DFT results

1. orthorhombic CaGaAl [Pnma, No. 62]: DFT (r2SCAN) nearest neighbours (Ga–Al) 2.64 Å, nearest neighbours (Ca–Al) 3.11 Å
2. monoclinic Rb2GeB4O9 [P2_1, No. 4]: DFT (r2SCAN) nearest neighbours (B–O) 1.36 Å, nearest neighbours (Ge–O) 1.74 Å, nearest neighbours (Rb–O) 2.78 Å
3. IrPt4Zn5 [P4/mmm]: DFT (r2SCAN) nearest neighbours (Ir–Zn) 2.62 Å, nearest neighbours (Pt–Zn) 2.65 Å
4. rhombohedral RbNpTeSe [R3m, No. 160]: r2SCAN+rVV10 nearest neighbours (Np–Se) 2.98 Å, nearest neighbours (Np–Te) 3.16 Å, nearest neighbours (Rb–Se) 3.47 Å
5. orthorhombic Ti3Nb2Zn3 [Immm, No. 71]: DFT (r2SCAN) nearest neighbours (Ti–Zn) 2.76 Å, nearest neighbours (Nb–Nb) 2.79 Å
6. rhombohedral K2NiPt3O6 [R-3m, No. 166]: r2SCAN+U nearest neighbours (Pt–O) 2.01 Å, nearest neighbours (Ni–O) 2.08 Å, nearest neighbours (K–O) 2.68 Å
7. orthorhombic Sc5Ga2Sb2 [Cmce, No. 64]: DFT (r2SCAN) nearest neighbours (Ga–Ga) 2.68 Å, nearest neighbours (Sc–Ga) 2.84 Å, nearest neighbours (Sc–Sb) 2.97 Å
8. alpha-Ta5Si3 [I4/mcm, No. 140]: DFT (r2SCAN) nearest neighbours (Si–Si) 2.55 Å, nearest neighbours (Ta–Ta) 2.55 Å, nearest neighbours (Ta–Si) 2.64 Å
9. rhombohedral Li7NpSe6 [R3, No. 146]: DFT (r2SCAN) nearest neighbours (Li–Se) 2.53 Å, nearest neighbours (Np–Se) 2.75 Å
10. CsLi2BaBr5 [P4/mmm]: r2SCAN+rVV10 nearest neighbours (Li–Br) 2.46 Å, nearest neighbours (Ba–Br) 3.30 Å, nearest neighbours (Cs–Br) 3.73 Å
11. rhombohedral Sc2GeAt2 [R-3m, No. 166]: r2SCAN+rVV10 nearest neighbours (Sc–Ge) 2.74 Å, nearest neighbours (Sc–At) 3.08 Å
12. tetragonal CuInSiTe4 [I-4, No. 82]: r2SCAN+rVV10 nearest neighbours (Si–Te) 2.53 Å, nearest neighbours (Cu–Te) 2.57 Å, nearest neighbours (In–Te) 2.81 Å
13. cubic HoCu4Cd [F-43m, No. 216]: DFT (r2SCAN) nearest neighbours (Cu–Cu) 2.50 Å, nearest neighbours (Cu–Cd) 2.95 Å, nearest neighbours (Ho–Cu) 2.95 Å
14. trigonal HfNb3Zn8 [P3m1, No. 156]: DFT (r2SCAN) nearest neighbours (Zn–Zn) 2.45 Å, nearest neighbours (Nb–Zn) 2.91 Å, nearest neighbours (Nb–Nb) 2.92 Å, nearest neighbours (Hf–Zn) 2.95 Å
15. Sr3(PO4)2 [Cmce]: DFT (r2SCAN) nearest neighbours (P–O) 1.53 Å, nearest neighbours (Sr–O) 2.43 Å
16. cubic Sr6PaO8 [Fm-3m, No. 225]: DFT (r2SCAN) nearest neighbours (Pa–O) 2.26 Å, nearest neighbours (Sr–O) 2.57 Å
17. orthorhombic Y2Au3Ga [Pmm2, No. 25]: DFT (r2SCAN) nearest neighbours (Au–Ga) 2.55 Å, nearest neighbours (Au–Au) 2.74 Å, nearest neighbours (Y–Au) 3.07 Å
18. tetragonal VPt4Zn3 [P4/mmm, No. 123]: DFT (r2SCAN) nearest neighbours (Pt–Zn) 2.65 Å, nearest neighbours (V–Pt) 2.70 Å
19. hexagonal MgGa2 [P6_3/mmc, No. 194]: DFT (r2SCAN) nearest neighbours (Ga–Ga) 2.58 Å, nearest neighbours (Mg–Ga) 2.82 Å
20. Ba2Cu3Si5 [Ibam]: DFT (r2SCAN) nearest neighbours (Cu–Si) 2.46 Å, nearest neighbours (Si–Si) 2.47 Å, nearest neighbours (Ba–Si) 3.28 Å
21. Ba2Si [P-62m]: DFT (r2SCAN) nearest neighbours (Ba–Si) 3.27 Å
22. CaYRh4Sn2 [P-6m2]: DFT (r2SCAN) nearest neighbours (Rh–Sn) 2.65 Å, nearest neighbours (Y–Rh) 2.90 Å, nearest neighbours (Ca–Rh) 3.07 Å
23. La3Mg2Rh3 [P63/mcm]: DFT (r2SCAN) nearest neighbours (La–Rh) 2.80 Å, nearest neighbours (Mg–Rh) 2.97 Å
24. triclinic Cs2PS5 [P-1, No. 2]: r2SCAN+rVV10 nearest neighbours (P–S) 2.00 Å, nearest neighbours (S–S) 2.01 Å, nearest neighbours (Cs–S) 3.48 Å
25. triclinic C14H14O2 [P-1, No. 2]: r2SCAN+rVV10 nearest neighbours (C–H) 1.08 Å, nearest neighbours (C–O) 1.21 Å, nearest neighbours (C–C) 1.34 Å
26. triclinic C9H14N2O2S [P-1, No. 2]: r2SCAN+rVV10 nearest neighbours (H–N) 1.02 Å, nearest neighbours (C–H) 1.09 Å, nearest neighbours (C–O) 1.23 Å, nearest neighbours (C–N) 1.33 Å, nearest neighbours (C–C) 1.36 Å, nearest neighbours (C–S) 1.69 Å
27. rhombohedral C33H33Fe3MoO3P3 [R3, No. 146]: r2SCAN+rVV10 nearest neighbours (H–C) 1.08 Å, nearest neighbours (C–O) 1.16 Å, nearest neighbours (C–C) 1.42 Å, nearest neighbours (H–P) 1.42 Å, nearest neighbours (Mo–C) 1.97 Å, nearest neighbours (Fe–C) 2.02 Å
28. monoclinic FePSe [P2_1/c, No. 14]: DFT (r2SCAN) nearest neighbours (Fe–P) 2.19 Å, nearest neighbours (P–Se) 2.38 Å
29. orthorhombic V3Ir5 [Amm2, No. 38]: DFT (r2SCAN) nearest neighbours (V–Ir) 2.63 Å, nearest neighbours (Ir–Ir) 2.66 Å
30. rhombohedral Rb4CdSb2 [R-3m, No. 166]: r2SCAN+rVV10 nearest neighbours (Cd–Sb) 2.65 Å, nearest neighbours (Rb–Sb) 3.64 Å
31. cubic ScTaFeRu [F-43m, No. 216]: DFT (r2SCAN) nearest neighbours (Sc–Fe) 2.70 Å, nearest neighbours (Sc–Ru) 2.70 Å, nearest neighbours (Ta–Fe) 2.70 Å
32. tetragonal BaLaAu4 [I-4m2, No. 119]: DFT (r2SCAN) nearest neighbours (Au–Au) 2.71 Å, nearest neighbours (La–Au) 3.31 Å, nearest neighbours (Ba–Au) 3.32 Å